{"formula": "Li₂TaNbO₆", "sg": "R3", "case": "neutral point defect Va_Ta, 40-atom cell", "xc": "DFT (PBE)", "theoretical max. energy gap near E_F [eV]": 2.141, "theoretical energy separation between the highest filled and lowest empty states [eV]": 0.000}
{"formula": "Ge₄SSeTe₂", "sg": "Pm", "xc": "rev-vdW-DF2", "V/N [Å³ per atom]": 25.5}
{"formula": "SrMnO3", "sg": "P63/mmc", "xc": "MACE-MPA-0+D3(BJ) (machine-learned potential)", "remark": "not the ground state", "V/N [Å³ per atom]": 12.5}
{"formula": "CoAu", "sg": "P4/mmm", "xc": "DFT (PBEsol)", "V/N [Å³ per atom]": 14.1}
{"formula": "InGaN2", "sg": "R3m", "case": "Sn substituting for Ga, 1 in 7", "xc": "DFT (PBE)", "lattice parameter a [Å]": 3.425, "c lattice constant [Å]": 16.86, "doped-site bond distance d_avg, averaged over the 4 nearest neighbours [Å]": 2.145, "per-atom volume change ΔV/V_0 [%]": 2.739}
{"formula": "MoRu (112̄0)", "sg": "P6̄m2", "case": "9.6 Å film", "xc": "LDA (VWN)", "remark": "doubtful: it includes the strain energy of another functional's geometry", "surface energy [J/m²]": 3.15}
{"formula": "wolframite-type ScTaO₄ (0 1 0)", "case": "17.0 Å film", "xc": "r2SCAN meta-GGA", "E_vac − E_VBM [eV]": 7.29}
{"formula": "BaGa₂As₂", "sg": "P2₁/c", "xc": "HSE06@PBE", "theoretical E_g (direct) [eV]": 1.785}